First-principles data

Q: What does PET-MAD-S 1.6 (machine-learned potential) give for Ga3AlSb4 (space group Pmm2)?
A: The volume is 29.1 Å³ per atom.